Simulation summary

Calculations on a Ga atom (bonded to 6 O at 1.89 to 2.19 Å) (the lower in coupling of 2 such) in amorphous GaZnO_x (Ga/Zn = 5/1) (pristine structure from quench run 6) with r2SCAN with semicore states (remark: such values missed their lab check; a learned potential made the glass) yield a nuclear quadrupole coupling constant C_Q of ⁷¹Ga of -20.7 MHz. With r2SCAN with semicore states, we obtain for an O atom (bonded to 2 Ga and 1 Zn at 1.82 to 1.93 Å) in amorphous Ga-Zn oxide (Ga:Zn = 2:1) (defect-free, quenched sample 6) (remark: such values missed their lab check; a learned potential made the glass) a NQCC C_Q for ¹⁷O of 3.64 MHz. With rev-vdW-DF2, we obtain for *NH3 → *NH2 + *H on Rh(111) predosed with fluorine to 11.9 atoms nm⁻² (1.01 nm² of surface per periodic cell) a N-H bond length in the transition state (breaking bond) of 1.54 Å, a rigid-slab imaginary frequency at the first-order saddle point, given as a positive number of 988 cm-1, a q_Bader(ads) at the TS of 0.26 e and a ZPE correction to the forward barrier of -0.19 eV. With hybrid DFT (HSE06), we obtain for La on Si's site with added H near the interface of nitrided SiO2 on the polar faces of 4H-SiC (interface 1 of nitrided SiO2 on Si-face 4H-SiC (0001), 2.9 Å into the 4H-SiC) (remark: one site in one model; not checked against measurements) a +1/0 CTL referenced to the 4H-SiC VBM of 0.78 eV and a 0/-1 CTL referenced to the 4H-SiC VBM of 2.43 eV. Calculations on a defect pair of a Ti-for-Al substitution and a Mg-for-Al substitution (TiAl–MgAl) in wurtzite AlN in P63mc (charge -1, spin 1/2, about Cs symmetry, nucleus: Al with 4 N at 1.87 to 1.91 Å, 3.18 Å from the atom with the most spin, mean of 2 alike) with hybrid DFT (HSE06) (remark: the isotropic part lacks core polarization) yield a smallest-magnitude principal component of A(²⁷Al) of 7.95 MHz, an intermediate-magnitude principal component of A(²⁷Al) of 8.96 MHz and a largest-magnitude principal value of the ²⁷Al hyperfine tensor of 11.3 MHz. Calculations on a defect pair of a Cl-for-C substitution and a C-on-Si antisite defect (ClC–CSi) in 4H-CSi in P63mc (4H polytype, charge 0, spin 1/2, on the hexagonal site of C and the quasi-cubic site of Si, about Cs symmetry, nucleus: Si with 4 C at 1.88 to 1.89 Å, 2.65 Å from the atom with the most spin) with r2SCAN on HSE06 geometries (remark: the isotropic part lacks core polarization) yield a ²⁹Si Fermi contact term of -20.4 MHz and a silicon-29 dipolar hyperfine coupling constant (A∥ − A_iso)/2 of -0.99 MHz. Calculations on the gas-phase silylation TS for InCl3 + Si2Cl6 → In(SiCl3)Cl2 + SiCl4 (singlet PES) with ωB97X-D3(BJ) yield a d(In–Cl) of the breaking bond of 2.57 Å, a Mayer bond order for the In-Cl bond being cleaved of 0.39, a d(Si–Si) of the breaking bond of 2.65 Å, a Mayer bond index of the cleaving Si–Si bond of 0.56, an incipient In–Si bond distance of 2.85 Å and a MBO(In···Si) for the bond being formed of 0.27. With DFT (r2SCAN), we obtain for an O atom (bonded to 2 Ga and 1 Zn; to 1 In and 2 Ga without the defect; 3.48 Å from the defect) at interstitial H (charge -1; as a hydroxyl; nearest metals Zn at 2.5 Å, In at 2.5 Å, Zn at 2.5 Å, In at 2.6 Å and Zn at 2.6 Å) in InGaZnO4 (amorphous, quench rate = 3 K/ps) (remark: such values missed their lab check; a learned potential made the glass; it may ionize in a larger cell; metals trap two of the electrons, and in HSE06 such forms are almost never as stable as charge +1; includes a lasting rearrangement of the glass) a NQCC C_Q for ¹⁷O of 5.28 MHz and an asymmetry parameter of the nuclear quadrupole interaction of 0.70. Calculations on a Ga atom (bonded to 4 O; 3.14 Å from the defect) at interstitial H (charge -1; as a hydroxyl; nearest metals Zn at 2.2 Å, Zn at 2.4 Å, Zn at 2.5 Å, In at 3.0 Å and In at 3.1 Å) in amorphous In-Ga-Zn oxide (In:Ga:Zn = 3:2:1) with HSE06 on r2SCAN geometries (remark: such values missed their lab check; a learned potential made the glass; the structure isn't a minimum in HSE06; it may ionize in a larger cell; metals trap two of the electrons, and in HSE06 such forms are almost never as stable as charge +1) yield a nuclear quadrupole coupling constant C_Q of ⁷¹Ga of 14.8 MHz. With HSE06 ΔSCF on r2SCAN+rVV10 geometries, we obtain for an F atom (bonded to C, and to Ti of the surface; one of 2 alike) of intact adsorbed hexafluorobutadiene on pristine (101) facet of anatase TiO2 (adsorbed at an areal density of 0.86/nm²) (remark: its lab check passed, but had no case like this; at best metastable, as a reacted form is lower) a binding energy Eb of the fluorine 1s level with respect to the vacuum level of the surface without adsorbates (calibrated to one measured line) of 693.40 eV. With BEEF-vdW on rescaled rev-vdW-DF2 geometries, we obtain for a single aluminum atom substituted into the tungsten lattice 4.6 Å beneath the (100) face (remark: the same calculation in rev-vdW-DF2 missed its lab check on pure metals) an E_f(Al_W) with respect to solid Al and W of 0.48 eV. With hybrid DFT (HSE06), we obtain for a Re-for-Al substitution (ReAl) in α-Al2O3 in R-3c (μ_tot(q = -3) = 1 μB, μ_tot(q = -4) = 0 μB) (remark: one charge is never the lowest (negative U); an unsure charge correction; such values missed their lab check) an emission FWHM at 0 K for hole capture in charge state -4 of 0.53 eV. With r2SCAN+rVV10//rev-vdW-DF2, we obtain for AlI3 on the Al/Rh-terminated RhAl(110) surface at an initial Rh adatom coverage of 15.8 nm⁻² (1.01 nm² of surface per periodic cell) (remark: the same calculation in rev-vdW-DF2 missed its lab check on clean surfaces; the surface itself rearranges; a bond is so stretched that an adsorbate may be little more than its pieces; an adsorbed state may be short-lived; it may split as it lands; a ligand has nearly left the adsorbed molecule) a ΔE_ads (negative for stable adsorption) of -5.59 eV. With DFT (PBEsol), we obtain for Cr at the Cu/TaN coincidence phase boundary, (111) plane of Cu against the Ta-terminated (0001) plane of WC-type TaN (Γ = 1/0.66 atoms/nm², 4:3 interface supercell, twisted by 30°, TaN lattice strained -0.6% and -0.6%) (remark: not checked against measurements; an idealized interface, with no sites tried inside the TaN) a solute segregation energy to the lowest-energy site from a substitutional site in bulk Cu (negative if bound) of -0.27 eV. Calculations on the band of the antisymmetric deformation of CH3 bonded to N (mixed with the umbrella of CH3 bonded to N; the lower in wavenumber of 2 such; 4 modes per cell) at the reacting site after the step Ta(NMe2)5 → Ta(NMe2)4* + NMe2* on clean Ru(0001) (cell covering 1.0 square nanometres) with DFT (PBEsol) (remark: such values missed their lab check in r2SCAN+rVV10; another conformer than in r2SCAN+rVV10; the product may have lower forms) yield an intensity-weighted average harmonic wavenumber of 1300 cm-1. Calculations on a defect pair of a S-for-P substitution and a Be-for-In substitution (SP–BeIn) in zinc-blende InP (charge 0, C3v symmetry, local vibrational mode: the 2nd highest of 6) with DFT (r2SCAN) (remark: may lie within the host's longitudinal optical band) yield a proportion of the vibrational mode's kinetic energy localised on the beryllium of the defect of 0.33, a kinetic energy fraction of the mode localised on the largest contributor of the 3 P neighbours at 2.25 Å from the defect Be of 0.16, a kinetic energy fraction of the mode localized on the 2nd largest contributor of the 3 P neighbors at 2.25 Å from the defect Be of 0.16, a fraction of the mode's kinetic energy on a P atom 2.25 Å from the defect's Be atom (3rd largest fraction among 3 such atoms) of 0.15, a modal KE fraction (S neighbour, 2.41 Å from defect Be) of 0.02 and an angle between ⟨111⟩ and the displacement of the defect Be atom of 0 °. Calculations on the Si–Si bond of the Si cluster SiH2F–SiH3 oxidized by aqueous CH3C(O)OOH in the presence of HF (multi-step oxidation pathway, 3 extra explicit waters, 1 mol L⁻¹ pre-associated etchant) with r2SCAN-D4/SMD//B3LYP-D4 (remark: this method missed its lab check; in ωB97M-V/SMD it lies below a neighboring minimum, so is no barrier from that side) yield an activation free energy ΔG‡ from the isolated reactants to TS1 at 25 °C (H transfer with formation of the Si-O bond) of 22.2 kJ mol⁻¹. With r2SCAN+rVV10, we obtain for the reaction Si-O + HF → Si-F + H-O of one molecule with one Si-O bond in Na2Si2O5 in the amorphous state (in the pre-reactive complex for attack at Si in 4-fold O coordination, at a typical 1.64 Å bond to a leaving O that links 2 Si at an angle of 130°) (remark: a learned potential made the glass; other bonds change too) a q_Bader(attacked Si) of 3.24 e, a Bader charge on the leaving O atom of -1.64 e, a Bader charge on the F atom of the molecule of -0.82 e and a q_Bader(transferred H) of 0.69 e. Calculations on CN(ads) on N-precovered Ir(111) with an N areal density of 5.8 × 10^14 cm⁻² (1.03 nm² of surface per periodic cell) with r2SCAN+rVV10//rev-vdW-DF2 (remark: the same calculation in rev-vdW-DF2 missed its lab check on clean surfaces) yield a formation energy relative to CH4(g), NH3(g) and H2(g) of 2.92 eV and a change in E_ads with respect to the pristine surface (positive = less strongly bound) of 0.40 eV. With RPBE on r2SCAN+rVV10 geometries, we obtain for a shorted capacitor of wurtzite ZnO (0001) between CoAl(110) electrodes (8 cation planes thick, CsCl-type CoAl strained to fit the film, single domain) (remark: the same calculation in r2SCAN+rVV10 missed its lab check; an interface reacted; carriers spilled into the film in r2SCAN+rVV10, so barriers and fields reflect a pinned band edge, not the interface; includes any change in the interface's bonding) a change in electron Schottky barrier height on polarization reversal (P away from minus toward the electrode) of -1.08 eV. Calculations on a Si atom (bonded to 3 Si at 2.37 to 2.38 Å; 0.0 Å from the defect's centre; 1.2 Å into the Si from the interface) at a Si dangling bond (backed by three Si, a centre of the Pb family) (charge -1; 1.2 Å into the Si from the interface) in a stack of atomistic model 2 of SiO2 on the (111) surface of silicon with r2SCAN ΔSCF on HSE06 geometries (remark: atoms' shifts narrowly missed their lab check; one small model of the interface; the frozen core made Si's shifts 12% too large in test molecules) yield a Si 2p BE shift (zero at the mean line inside defect-free Si) of -1.38 eV. With harmonic transition-state theory on rev-vdW-DF2, we obtain for the surface reaction SiH2Cl2* → SiHCl2* + H* over PtSi(011), Si-terminated, axes b < a < c, with a preadsorbed Pt density of 17.7 per nm² (1.58 nm² of surface per periodic cell) (remark: this method missed its lab check on clean surfaces' barriers) a log10 of the reaction probability per incident gas molecule at 300 °C of 0.0. Calculations on O_i near the a-HfO2/a-InGaZn4O7 interface (interface 2, depth 1.6 Å (a-HfO2), coordinated by 1 O at charge +2 and by 1 Hf, 1 In, 2 Zn at charge -2) with HISS (remark: one site in one model; a metastable level in HSE06; its depth differs with its charge; the same calculation in HSE06 missed its lab check) yield an Et − Ev (+1/0), a-InGaZn4O7 of 2.38 eV. Calculations on Ta on Hf's site in HfZrO4 in Pc (net spin 1 μB at charge -2 and 0 μB at charge -3) with DFT (r2SCAN) (remark: one charge is never the lowest (negative U); a lower electronic state was found; the host also self-traps holes; such energies were too low in their lab check) yield an Eem for hole capture at q = -3 (vertical, if radiative) of 3.23 eV.